When GaSnSb [No. 164] is calculated with DFT-HSE06, the C44 is 27.06 GPa, the ν (Hill average) is 0.243, the empirically predicted hardness H_V is 4.395 GPa, the polycrystalline longitudinal sound velocity is 3.957 km/s, the v_t (polycrystal) is 2.305 km/s and the θ_D from elastic constants is 241.4 K.
When Ca2BN2H [R-3m] is calculated with PET-MAD-S 1.6 (machine-learned potential), the C44 is 14.29 GPa, the ν (Hill average) is 0.337, the polycrystalline longitudinal sound velocity is 5.661 km/s, the v_t (polycrystal) is 2.804 km/s and the θ_D from elastic constants is 375.1 K.
We ran DFT-PBEsol on Ca₂AuAl₇ [No. 115] and found that its C44 is 38.76 GPa, its ν (Hill average) is 0.269, its polycrystalline longitudinal sound velocity is 5.475 km/s, its v_t (polycrystal) is 3.079 km/s and its θ_D from elastic constants is 374.7 K.
We ran DFT-PBEsol on Pb₅S₄Se [No. 160] and found that its C44 is 14.05 GPa.
When Li₆NO₅I [No. 216] is calculated with DFT-PBEsol, the C44 is 34.15 GPa, the ν (Hill average) is 0.248, the polycrystalline longitudinal sound velocity is 5.848 km/s, the v_t (polycrystal) is 3.387 km/s and the θ_D from elastic constants is 507.5 K.
We ran PET-MAD-S 1.6+D3(BJ) (machine-learned potential) on MgHgGe₂P₄ [No. 82] and found that its C44 is 45.12 GPa, its highest Γ-point phonon frequency of the simulation cell is 383.6 cm⁻¹, its ν (Hill average) is 0.297, its polycrystalline longitudinal sound velocity is 4.991 km/s, its v_t (polycrystal) is 2.680 km/s and its θ_D from elastic constants is 318.3 K.
When Ga₄P₂AsSb [No. 121] is calculated with PET-OMAD-S (machine-learned potential), the C44 is 50.43 GPa, the ν (Hill average) is 0.252, the empirically predicted hardness H_V is 5.934 GPa, the polycrystalline longitudinal sound velocity is 4.902 km/s, the v_t (polycrystal) is 2.823 km/s and the θ_D from elastic constants is 330.0 K.
We ran PET-MAD-S 1.6 (machine-learned potential) on SrThF₆ [No. 148] and found that its C44 is 15.63 GPa, its ν (Hill average) is 0.380, its polycrystalline longitudinal sound velocity is 3.434 km/s, its v_t (polycrystal) is 1.512 km/s and its θ_D from elastic constants is 174.3 K.